DFT results

r²SCAN shifted to the HSE06 gap predicts that rhombohedral In3AgTl2F12 [R-3m] has an absorption threshold for vertical transitions at α = 1 μm⁻¹ of 5.10 eV, a calculated onset–gap separation (E_onset − E_gap) of 0.16 eV, an absorption threshold for vertical transitions at α = 10 μm⁻¹ of 5.88 eV, a direct optical absorption coefficient α at λ = 589 nm of 0.00 per μm and an ideal solar cell efficiency η (thickness L = 0.5 μm, direct absorption) of 0.0 %. r²SCAN shifted to the HSE06 gap + SOC predicts that hexagonal Mo2WTe6 [P-6m2] has a zero-frequency electronic refractive index of 3.77, an electronic part of the relative permittivity (εel) of 14.2, a RI at 589 nm of 4.56, an optical anisotropy Δn in the long-wavelength limit of 0.855, a refractive-index anisotropy at 589 nm of 1.189 and an absorption threshold for vertical transitions at α = 1 μm⁻¹ of 1.22 eV. r²SCAN+U gives NaPuO(AsO4) [C2/c] a modulus of the Pu atomic spin moment with SO coupling of 3.29 Bohr magnetons and a spin contribution to the total magnetic moment with SOC of 3.84 μB per formula unit. r²SCAN+rVV10 shifted to the HSE06 gap predicts that rhombohedral SnCs4Br6 [R-3c] has a zero-frequency electronic refractive index of 1.83, an electronic part of the relative permittivity (εel) of 3.34, a RI at 589 nm of 1.89, an optical anisotropy Δn in the long-wavelength limit of 0.010, a refractive-index anisotropy at 589 nm of 0.011 and an Abbe number of 18. DFT (r2SCAN) predicts that half-Heusler PbPdZr [F-43m] has a density-of-states mass of conduction electrons of 1.5 m0, an effective density of states in the conduction band at 300 K of 4.8e+19 per cm³, an energy offset of the second conduction band from the first of 0.98 eV, an effective hole mass of 0.69 m0, an effective hole mass for density of states calculations of 2.1 m0 and an effective DOS Nv (T = 300 K) of 7.6e+19 per cm³. r²SCAN+rVV10 predicts that Ba4SrBr10 [I4/m] has an E(VB) − E(VB−1) of 0.01 eV. DFT (r2SCAN) predicts that trigonal ScCuS2 [P3m1] has a density-of-states mass of conduction electrons of 2.2 m0, an effective density of states in the conduction band at 300 K of 8.3e+19 per cm³, an energy offset of the second conduction band from the first of 1.48 eV, an effective hole mass of 0.81 m0, an effective hole mass for density of states calculations of 1.3 m0 and an effective DOS Nv (T = 300 K) of 3.9e+19 per cm³. DFT (r2SCAN) predicts that BaRhIrAs2 [I-4m2] has a λ_dip (reflectance) of 480 nm and a reflectivity at the dip wavelength of 36 %. DFT (r2SCAN) gives orthorhombic BiZnMg6 [Amm2] a Zn 3d orbital occupancy per atom of 10, an occupied Zn 3d band center relative to the Fermi level of -7.43 eV, a Bi 6s orbital occupancy per atom of 1.9, an occupied Bi 6s band center relative to the Fermi level of -11.55 eV, a Bi 6p orbital occupancy per atom of 4.6 and an occupied Bi 6p band center relative to the Fermi level of -3.44 eV. DFT (r2SCAN) gives orthorhombic Ir2GaBa4O10 [Cmc21] a shear modulus μ of 42.6 GPa, a Young's modulus of 112 GPa, a Poisson coefficient of 0.32, a mass density of 7.67 g/cm^3, a modulus of hydrostatic compression of 104 GPa and a universal anisotropy index A^U of 0.26. DFT (r2SCAN) predicts that monoclinic Ga2Ag4La3 [C2/m] has a NN Ag–Ga separation of 2.67 angstrom and a NN La–Ag separation of 3.25 angstrom. r²SCAN+rVV10 gives monoclinic YCe2Cs3Se6 [C2/m] an effective mass of electrons of 0.81 m0. DFT (r2SCAN) predicts that V2CoPd9 [P4/mmm] has an average Bader charge of V of 1.29 e, an average Bader charge of Co of 0.54 e and an average Bader charge of Pd of -0.35 e. r²SCAN+U predicts that Ba3Co2RuO9 [Cm] has an a-axis electron effective mass of 16 m0 and an effective mass of electrons along the crystallographic b axis of 43 m0. r²SCAN shifted to the HSE06 gap gives monoclinic GaKP4O12 [C2/m] an absorption threshold for vertical transitions at α = 1 μm⁻¹ of 7.58 eV, a calculated onset–gap separation (E_onset − E_gap) of 0.78 eV, an absorption threshold for vertical transitions at α = 10 μm⁻¹ of 8.75 eV, a direct optical absorption coefficient α at λ = 589 nm of 0.00 per μm and an ideal solar cell efficiency η (thickness L = 0.5 μm, direct absorption) of 0.0 %. r²SCAN shifted to the HSE06 gap + SOC predicts that rhombohedral BaTl2Se2 [R-3m] has a zero-frequency electronic refractive index of 2.85, an electronic part of the relative permittivity (εel) of 8.11, a RI at 589 nm of 3.39, an optical anisotropy Δn in the long-wavelength limit of 0.079, a refractive-index anisotropy at 589 nm of 0.110 and an absorption threshold for vertical transitions at α = 1 μm⁻¹ of 2.09 eV. r²SCAN+rVV10 gives monoclinic AcRbGeSe4 [P21/m] a normalized first moment of the occupied Ge 4s projected density of states about the VBM of -9.40 eV, a Ge 4p orbital occupancy per atom of 2.3, a Se 4p orbital occupancy per atom of 4.6 and a normalized first moment of the occupied Se 4p projected density of states about the VBM of -1.84 eV. DFT (r2SCAN) predicts that AgAu5 [P-62m] has an ε′(633 nm) of -11 and an ε″(633 nm) of 3.1. DFT (r2SCAN) predicts that tetragonal AlIn2Mg [P4mm] has a spectral extent of optical hyperbolicity of 0.00 eV and a ⟨ε2^inter⟩ (800–2500 nm) of 84. DFT (r2SCAN) gives trigonal Ga3Mg4 [P-3] a Ga–Ga nearest-neighbor distance of 2.56 angstrom and a NN Mg–Ga separation of 2.78 angstrom. DFT (r2SCAN) predicts that rhombohedral ZrZnBi2O6 [R3] (remark: elastically unstable) has a C15 of 0.9 GPa. DFT (r2SCAN) gives tetragonal In9HfLa2 [P4/mmm] a La 5d orbital occupancy per atom of 2.5, an occupied La 5d band center relative to the Fermi level of -2.19 eV, a La 4f orbital occupancy per atom of 0.1, an occupied La 4f band center relative to the Fermi level of -1.14 eV, a Hf 5d orbital occupancy per atom of 3.1 and an occupied Hf 5d band center relative to the Fermi level of -2.10 eV. r²SCAN shifted to the HSE06 gap gives monoclinic Sn2BaF6 [C2/c] an absorption threshold for vertical transitions at α = 1 μm⁻¹ of 4.66 eV, a calculated onset–gap separation (E_onset − E_gap) of 0.35 eV, an absorption threshold for vertical transitions at α = 10 μm⁻¹ of 4.74 eV, a direct optical absorption coefficient α at λ = 589 nm of 0.00 per μm and an ideal solar cell efficiency η (thickness L = 0.5 μm, direct absorption) of 0.0 %. r²SCAN+rVV10 predicts that orthorhombic In3RbBr4 [Cmmm] has a ΔHf of -0.99 eV atom⁻¹.